We ran LC-ωPBE-D3(BJ)/SMD//B3LYP-D4 on the wet-chemical oxidation by aqueous ClO⁻ of the Si-Si bond of SiH₂-Si on a Si(100)-like edge of a 10-atom Si cage cluster passivated with H (1 M etchant, +3 explicit H2O, multi-step oxidation) (remark: this method missed its lab check; only the oxidant's O transfer was searched, and its Cl transfer may be much faster) and found that its ΔG‡ at 25 °C (maximum rise in G from the reactants or any prior minimum) is 89.6 kJ mol⁻¹ and its log10 of the Eyring rate constant per bond (s⁻¹) at 25 °C and 1 M etchant is -2.9.
We ran PBE0-D3(BJ)/SMD//B3LYP-D4 on the aqueous-phase reaction of H2O with Si(OH)₃-SiH(SiH₃)₂ (Si cluster model) that breaks the Si-Si bond (competing associative path, not the lowest found, 3 extra explicit waters, pure water) (remark: this method missed its lab check) and found that its ΔG‡ at 25 °C (maximum rise in G from the reactants or any prior minimum) is 86.7 kJ mol⁻¹.
When aqueous Si-N scission of Si(NH₂)F₂-NHSiH₃ (SiN cluster model) by 2 HF (associative alternative to the most favorable pathway found, 1 M etchant as a preformed complex, 3 added explicit waters) is calculated with LC-ωPBE-D3(BJ)/SMD//B3LYP-D4 (remark: this method missed its lab check; rough, as a constrained structure stands in for a saddle; ωB97M-V's Si-N barriers are far below those from measured etch rates), the ΔG‡ at 25 °C (maximum rise in G from the reactants or any prior minimum) is 58.3 kJ mol⁻¹.
When the H₃O⁺-assisted cleavage of the Si–N bond of Si(OH)₃-NHSi(OH)₃ (a Si3N4 model cluster) by H₃PO₄ in water (extra explicit H2O: 3, etchant: 1 mol/L, preassociated, mechanism: associative) is calculated with r²SCAN-D4/SMD//B3LYP-D4 (remark: this method missed its lab check; ωB97M-V's Si-N barriers are far below those from measured etch rates), the ΔG‡ at 25 °C (maximum rise in G from the reactants or any prior minimum) is 40.8 kJ mol⁻¹ and the log10(k_Eyring/s⁻¹) per bond at 25 °C with 1 mol/L pre-associated etchant is 5.6.
When the aqueous cleavage of the Si-Si bond of SiF-Si at a corner of a ten-atom cage cut from silicon and capped with H, as on a (111) face (a cluster model of silicon) by water (helped by H3PO4) (extra explicit waters: 3, etchant: 1 M, mechanism: associative) is calculated with LC-ωPBE-D3(BJ)/SMD//B3LYP-D4 (remark: this method missed its lab check), the ΔG‡ at 25 °C (maximum rise in G from the reactants or any prior minimum) is 119.5 kJ mol⁻¹ and the log10 of the Eyring rate constant per bond (s⁻¹) at 25 °C and 1 M etchant is -8.1.
We ran DLPNO-CCSD(T)/CBS//B3LYP-D4 plus ωB97M-V/SMD solvation on the aqueous cleavage of the Si-Cl bond of Si(SiH3)3-Cl (a cluster model of silicon after a halogen's etch) by water (2 further explicit waters, in pure water, associative path) (remark: this method missed its lab check) and found that its ΔG‡ at 25 °C (maximum rise in G from the reactants or any prior minimum) is 48.1 kJ mol⁻¹ and its log10 of the pseudo-first-order Eyring rate constant per bond in s⁻¹ at 25 °C in pure water is 4.4.
When the aqueous cleavage of the Si-Si bond of Si(OH)3-SiH2PH2 (a cluster model of phosphorus-doped silicon) by water (associative pathway in pure water, 3 extra explicit H2O) is calculated with ωB97M-V/SMD//B3LYP-D4 (remark: this method missed its lab check), the ΔG‡ at 25 °C (maximum rise in G from the reactants or any prior minimum) is 94.5 kJ mol⁻¹ and the log10 of the pseudo-first-order Eyring rate constant per bond in s⁻¹ at 25 °C in pure water is -3.8.
We ran ωB97M-V/SMD//B3LYP-D4 on Ge-Si bond breaking by NH₂O⁻(aq) in SiGe modeled as a GeH(OH)₂-SiH₃ cluster (extra explicit waters: 3, etchant: 1 M, mechanism: associative) (remark: this method missed its lab check; ωB97M-V's barriers for Ge and SiGe are far above those from measured etch rates) and found that its ΔG‡ at 25 °C (maximum rise in G from the reactants or any prior minimum) is 84.4 kJ mol⁻¹, its log10 of the Eyring rate constant per bond (s⁻¹) at 25 °C and 1 M etchant is -2.0 and its log k2 (Eyring, per bond, k2 in M⁻¹ s⁻¹, 25 °C, infinite dilution) is -2.0.
We ran LC-ωPBE-D3(BJ)/SMD//B3LYP-D4 on the breaking of the Ge-Si bond in a cluster model of SiGe, Ge(OH)₃-SiH₃, by HF with H₃O⁺ participation in the aqueous phase (extra explicit H2O: 3, etchant: 1 mol/L, preassociated, mechanism: associative) (remark: this method missed its lab check; ωB97M-V's barriers for Ge and SiGe are far above those from measured etch rates) and found that its Δ‡G at 25 °C (greatest increase from the reactants or any preceding local minimum, counting those off the path) is 207.2 kJ mol⁻¹ and its log10(k_Eyring/s⁻¹) per bond at 25 °C with 1 mol/L pre-associated etchant is -23.5.
When H₃PO₄-mediated Si–N bond hydrolysis in Si(NH₂)₃–NHSi(CH₃)₃ (SiCN cluster model) in water (extra explicit waters: 3, etchant: 1 M, mechanism: associative) is calculated with PBE0-D3(BJ)/SMD//B3LYP-D4 (remark: this method missed its lab check; probably overstates the barrier, as another protonated group would leave first; another of the molecules may react from a side branch more easily; rough, as its top isn't a saddle; ωB97M-V's Si-N barriers are far below those from measured etch rates), the Δ‡G at 25 °C (greatest increase from the reactants or any preceding local minimum, counting those off the path) is 42.6 kJ mol⁻¹ and the log10 of the Eyring rate constant per bond (s⁻¹) at 25 °C and 1 M etchant is 5.3.
When the oxidation of the Si–H bond in the silicon cluster model Si(SiH₃)₃–H by HO₂⁻ in aqueous solution (no additional explicit water molecules, 1 M etchant, stepwise oxidation) is calculated with ωB97M-V/SMD//B3LYP-D4 (remark: this method missed its lab check; B3LYP-D4 and ωB97M-V disagree, so the saddle may be misplaced; probably too high, as this functional overestimates saddles with a long O-O bond; with so few waters the barrier may be far off), the ΔG‡ at 25 °C (maximum rise in G from the reactants or any prior minimum) is 75.5 kJ mol⁻¹, the log10 of the Eyring rate constant per bond (s⁻¹) at 25 °C and 1 M etchant is -0.4 and the log k2 (Eyring, per bond, k2 in M⁻¹ s⁻¹, 25 °C, infinite dilution) is 1.0.
We ran PBE0-D3(BJ)/SMD//B3LYP-D4 on the aqueous cleavage of the Ta-O bond of TaO(OH)2-OTaO(OH)2 (a cluster model of Ta2O5) by H3PO4 (6 further explicit waters, etchant at 1 mol/L, a path on which the metal first binds the new group) (remark: this method missed its lab check; the metal has fewer neighbors than in many solids, so may react far more easily than its film; the metal may hold too few waters; ωB97M-V's barriers on metals are below measured ones; forms with a further bridge, which can be much lower, were left out) and found that its ΔG‡ at 25 °C (maximum rise in G from the reactants or any prior minimum) is 67.3 kJ mol⁻¹ and its log10 of the Eyring rate constant per bond (s⁻¹) at 25 °C and 1 M etchant is 1.0.
When the reaction in water of the H₂F₃⁻ anion with the silicon nitride model compound SiF₃-NHSiH₃ to break the Si–N bond (second alternative to the lowest reaction path found, via an associative mechanism, 3 extra explicit waters, c(etchant) = 1 mol/L) is calculated with PBE0-D3(BJ)/SMD//B3LYP-D4 (remark: this method missed its lab check; rough, as a constrained structure stands in for a saddle; ωB97M-V's Si-N barriers are far below those from measured etch rates), the ΔG‡ at 25 °C (maximum rise in G from the reactants or any prior minimum) is 36.4 kJ mol⁻¹.
We ran PBE0-D3(BJ)/SMD//B3LYP-D4 on the wet-etch step in which aqueous F⁻ with NH₄⁺ cleaves the Si-Si bond of SiH₂(OH)-SiH₃ (cluster model of Si) (associative alternative to the most favorable pathway found, 1 M etchant as a preformed complex, 3 added explicit waters) (remark: this method missed its lab check) and found that its ΔG‡ at 25 °C (maximum rise in G from the reactants or any prior minimum) is 67.1 kJ mol⁻¹.
When the aqueous cleavage of the Ga-N bond of GaF2(H2O)-NHGa(OH)2(H2O) (a cluster model of GaN) by H2O2 (keeping its O-O bond) (3 further explicit waters, etchant at 1 mol/L, a path on which the metal first binds the new group) is calculated with r²SCAN-D4/SMD//B3LYP-D4 (remark: this method missed its lab check; the metal has fewer neighbors than in many solids, so may react far more easily than its film; the metal may hold too few waters; ωB97M-V's barriers on metals are below measured ones; forms with a further bridge, which can be much lower, were left out), the ΔG‡ at 25 °C (maximum rise in G from the reactants or any prior minimum) is 74.7 kJ mol⁻¹ and the log10 of the Eyring rate constant per bond (s⁻¹) at 25 °C and 1 M etchant is -0.3.
When the aqueous cleavage of the Si-N bond of SiCl(OH)2-NHSiH3 (a cluster model of nitride with leftover Cl) by OH⁻ with N(CH3)4⁺ (3 further explicit waters, etchant at 1 mol/L, its parts already together, associative path) is calculated with LC-ωPBE-D3(BJ)/SMD//B3LYP-D4 (remark: this method missed its lab check; ωB97M-V's Si-N barriers are far below those from measured etch rates), the ΔG‡ at 25 °C (maximum rise in G from the reactants or any prior minimum) is 68.0 kJ mol⁻¹ and the log10(k_Eyring/s⁻¹) per bond at 25 °C with 1 mol/L pre-associated etchant is 0.9.
We ran PBE0-D3(BJ)/SMD//B3LYP-D4 on HCl-mediated In–N bond scission in the InN model cluster InF₂(H₂O)-NHIn(OH)₂(H₂O) in water (1 M pre-complexed etchant, +3 explicit H2O, new metal-ligand bond forms first) (remark: this method missed its lab check; the metal has fewer neighbors than in many solids, so may react far more easily than its film; the metal may hold too few waters; ωB97M-V's barriers on metals are below measured ones; forms with a further bridge, which can be much lower, were left out) and found that its ΔG‡ at 25 °C (maximum rise in G from the reactants or any prior minimum) is 69.1 kJ mol⁻¹ and its log10(k_Eyring/s⁻¹) per bond at 25 °C with 1 mol/L pre-associated etchant is 0.7.
When H₃PO₄-mediated Cd–Se bond scission in the CdSe model cluster Cd(OH)(H₂O)₂-SeH in water (3 additional explicit water molecules, 1 M etchant, alternative to the lowest pathway found, incoming group binds to the metal first) is calculated with LC-ωPBE-D3(BJ)/SMD//B3LYP-D4 (remark: this method missed its lab check; the metal has fewer neighbors than in many solids, so may react far more easily than its film; the metal may hold too few waters; ωB97M-V's barriers on metals are below measured ones), the ΔG‡ at 25 °C (maximum rise in G from the reactants or any prior minimum) is 50.2 kJ mol⁻¹.
When Ge-H scission by NH₂O⁻ (aq., GeH(SiH₃)₂-H cluster for SiGe) (direct mechanism with no adduct intermediate, 3 additional explicit waters, etchant concentration 1 mol/L) is calculated with ωB97M-V/C-PCM//B3LYP-D4 (remark: this method missed its lab check; ωB97M-V's barriers for Ge and SiGe are far above those from measured etch rates), the ΔG‡ at 25 °C (maximum rise in G from the reactants or any prior minimum) is 118.7 kJ mol⁻¹ and the log10 of the Eyring rate constant per bond (s⁻¹) at 25 °C and 1 M etchant is -8.0.
When Hf–N bond scission by H₃PO₄(aq) in the HfF₃-NHHf(OH)₃ cluster model of an oxidized Hf nitride surface (extra explicit waters: 3, etchant: 1 M, path: new group binds to the metal first) is calculated with ωB97M-V/C-PCM//B3LYP-D4 (remark: this method missed its lab check; the metal has fewer neighbors than in many solids, so may react far more easily than its film; the metal may hold too few waters; ωB97M-V's barriers on metals are below measured ones; forms with a further bridge, which can be much lower, were left out), the ΔG‡ at 25 °C (maximum rise in G from the reactants or any prior minimum) is 60.9 kJ mol⁻¹ and the log10 of the Eyring rate constant per bond (s⁻¹) at 25 °C and 1 M etchant is 2.1.
When the aqueous cleavage of the Si-O bond of Si(OH)2F-OSiH3 (a cluster model of SiO2) by F⁻ (1 further explicit water, etchant at 1 mol/L, associative path) is calculated with PBE0-D3(BJ)/SMD//B3LYP-D4 (remark: this method missed its lab check; with so few waters the barrier may be far off), the ΔG‡ at 25 °C (maximum rise in G from the reactants or any prior minimum) is 56.2 kJ mol⁻¹ and the log10 of the Eyring rate constant per bond (s⁻¹) at 25 °C and 1 M etchant is 3.0.
We ran DLPNO-CCSD(T)/CBS//B3LYP-D4 plus ωB97M-V/SMD solvation on H₃PO₄-mediated Si–O bond scission in the SiO₂ model cluster Si(OSiH₃)F₂-OSiH₃ in water (no added explicit water, 1 mol L⁻¹ etchant, associative reaction path) (remark: this method missed its lab check) and found that its ΔG‡ at 25 °C (maximum rise in G from the reactants or any prior minimum) is 73.7 kJ mol⁻¹ and its log10 of the Eyring rate constant per bond (s⁻¹) at 25 °C and 1 M etchant is -0.1.
We ran PBE0-D3(BJ)/SMD//B3LYP-D4 on the aqueous cleavage of the Si-O bond of Si(OSiH3)F2-OSiH3 (a cluster model of SiO2) by HF2⁻ (6 further explicit waters, etchant at 1 mol/L, an alternative to the lowest path found, associative path) (remark: this method missed its lab check) and found that its ΔG‡ at 25 °C (maximum rise in G from the reactants or any prior minimum) is 42.2 kJ mol⁻¹.
We ran PBE0-D3(BJ)/SMD//B3LYP-D4 on aqueous Si-N scission of Si(OH)₂F-NHSiH₃ (SiN cluster model) by 2 HF (associative alternative to the most favorable pathway found, 1 M etchant as a preformed complex, 3 added explicit waters) (remark: this method missed its lab check; ωB97M-V's Si-N barriers are far below those from measured etch rates) and found that its ΔG‡ at 25 °C (maximum rise in G from the reactants or any prior minimum) is 47.2 kJ mol⁻¹.